Compound, Space group, Case, Theory, Remark, True stress in tension at 25% strain [GPa], True stress in tension at 27.5% strain [GPa], True stress in tension at 30% strain [GPa], True stress in tension at 32.5% strain [GPa]
Ru-Al compound Ru2Al3, "I4/mmm, #139", "Os2Al3-type, uniaxial tension along [110], other stress components relaxed", DFT (PBEsol), past the first instability in r2SCAN, 33.9, 33.9, 33.6, 33.0